DFT results

Within B3LYP-D4/C-PCM with no outer waters, aqueous [TiCl2(H2O)4]⁺ (octahedral, doublet) is found to have a length of the shortest Ti–Cl bond of 2.312 Å, a max. Ti-Cl bond distance of 2.375 Å, a shortest titanium–water bond length of 2.097 Å and a length of the longest titanium–water bond of 2.171 Å.